Computed values

Rh3Co7 (Amm2), (110) surface, 5.8 Å film
functional: PBEsol
work function φ: 4.71 eV

(001) HgTl₂SiSe₄ surface (#121), 13.4 Å thick film
functional: PBEsol
work function φ: 5.48 eV

(11-20) Zn₄AgAu₃ surface (#166), 11.0 Å thick film
functional: optPBE-vdW
work function φ: 4.83 eV

(010) V₃B₄ surface (#71), 7.5 Å thick film
functional: LDA
work function φ: 4.85 eV

(110) AuRu₂Y₃ surface (#123), 12.0 Å thick film
functional: LDA
work function φ: 3.39 eV

ScHfSn (P4/nmm), (100) surface, 10.5 Å film
functional: HSE06
work function φ: 3.79 eV

(100) GaIr₂Ta surface (#139), 8.0 Å thick film
functional: rMS-RPBEl
work function φ: 4.76 eV

(10-10) NaGeSb surface (#186), 10.4 Å thick film
functional: PBEsol
work function φ: 3.70 eV

(110) PtCo₄Ir₃ surface (#99), 7.5 Å thick film
functional: r2SCAN
work function φ: 5.10 eV

IrRh4 (I4/m), (110) surface, 4.2 Å film
functional: PBEsol
work function φ: 4.72 eV

(110) ordered Hf₀.₂₅Zr₀.₇₅N surface (#123), 11.4 Å thick film
functional: mBEEF
work function φ: 2.22 eV

(110) Ga₄Ag₅ surface (#139), 14.0 Å thick film
functional: r2SCAN
work function φ: 4.36 eV

(100) Ba₂Ca₂SbBiS surface (#107), 13.0 Å thick film
functional: PBEsol
work function φ: 2.85 eV

(110) NiRu₄Y₅ surface (#123), 7.1 Å thick film
functional: PBEsol
work function φ: 3.84 eV

(100) RuLa₅Se₄ surface (#87), 9.5 Å thick film
functional: PBEsol
work function φ: 2.50 eV

CaIrO3 (R-3), (0001) surface, 19.4 Å film
functional: PBEsol
work function φ: 4.74 eV

Ru₂ZrSi₂, (100) surface slab, ~8 Å thick, indexed on the ordered crystal's axes
functional: PBEsol
work function φ: 4.80 eV

(100) Al₅CuNi₂Ti₂ surface (#127), 8.7 Å thick film
functional: r2SCAN
work function φ: 4.42 eV

MnFe3Co (Cm), (010) surface, 7.9 Å film
functional: PBEsol
work function φ: 4.95 eV

Ti2NbPd (P4/mmm), (110) surface, 4.5 Å film
functional: PBEsol
work function φ: 4.27 eV

(001) NiYLa₂ surface (#62), 9.4 Å thick film
functional: HISS
work function φ: 3.04 eV

(100) Ir₂Si surface (#62), 10.5 Å thick film
functional: HSEsol
work function φ: 4.97 eV

(101) AgPtZr₄ surface (#123), 9.5 Å thick film
functional: r2SCAN+SOC
work function φ: 3.16 eV

Ni2Si (Fm-3m), (111) surface, 9.1 Å film
functional: HSE06
work function φ: 4.77 eV
observed: Ni2Si (Pnma): work function 4.79 eV (polycrystal)